[r2SCAN+rVV10] In(101) in contact with Ti-terminated CaTiO3(010): spacing = 2.45 Å
[r2SCAN+rVV10 with HSE06 band edges] P4/mmm TlAlF4(001) on I-43d Bi4Ge3O12(100): valence offset (film less substrate) = 0.887 eV, conduction offset (film less substrate) = 1.57 eV
[r2SCAN+rVV10 with HSE06 band edges] GeAsSe(001)/In2Si2O7(110) heterostructure: valence offset (film less substrate) = 2.30 eV, conduction offset (film less substrate) = -0.197 eV
[r2SCAN+rVV10] Co2FeGa(111) with an In(101) overlayer, coincidence cell 3: work of separation = 2.96 J/m², shortest distance across = 2.50 Å, contact potential = -0.133 eV